Simulation summary

We ran rev-vdW-DF2 on the reaction CH3CH(CH3)OH* → CH3CH(CH3)O* + H* on Ru(0001) precovered with 2.5 acac per nm² (1.59 nm² cell, acac: acetylacetonate) (remark: this method missed its lab check on clean surfaces' barriers; the barrier may be too high, as the path starts above the reactants' lowest state; any barrier to entering the layer is left out) and found that its energy of the transition state relative to the gas-phase reactant is 0.04 eV.

We ran rev-vdW-DF2 on (CH₃)₂NNH₂* dissociation into N(CH₃)₂* and NH₂* on Rh(111) with 3.0 preadsorbed PF₃ per nm² (A = 1.01 nm²) (remark: this method missed its lab check on clean surfaces' barriers; the layer rearranges into a higher form than its reference, and a lower one may exist; any barrier to entering the layer is left out) and found that its energy of the transition state relative to the gas-phase reactant is -1.32 eV.

When Al(CH₃)₃* dissociation into Al(CH₃)₂* and CH₃* on Mo(110) with 2.9 preadsorbed (CH₃)₃CN per nm² (A = 1.75 nm²) is calculated with rev-vdW-DF2 (remark: this method missed its lab check on clean surfaces' barriers; any barrier to entering the layer is left out), the energy of the transition state relative to the gas-phase reactant is -0.53 eV.

We ran optB88-vdW//rev-vdW-DF2 on HCHO* → HCO* + H*, Ir(111), 2.5 Me-amd nm⁻² precoverage (1.61 nm² cell, Me-amd: N,N'-dimethylacetamidinate) (remark: the same calculation in rev-vdW-DF2 missed its lab check on clean surfaces' barriers; any barrier to entering the layer is left out) and found that its energy of the transition state relative to the gas-phase reactant is -0.95 eV.

When the elementary step SiCl₃N(C(CH₃)(NCH₃))(CH₃)* → SiCl₃* + Me-amd* on Ni/Si-terminated NiSi(010), axis setting b < a < c (Me-amd: N,N'-dimethylacetamidinate) is calculated with RPBE//rev-vdW-DF2 (remark: may include a sideways shift of the top layer, which this method favours; the saddle is mainly another motion than the bond's breaking), the energy of the transition state relative to the gas-phase reactant is 1.44 eV.